DFT results

IrSi (Pnma, #62), free-standing [100] nanowire (d = 0.62 nm), 12 atoms/cell, cell formula Ir6Si6 by RPBE on rescaled r2SCAN geometries (remark: not checked against measurements) => per-atom excess energy E_exc vs. bulk (0 K) 1.091 eV per atom, excess energy normalized by the nominal surface area at 0 K 1.89 J/m²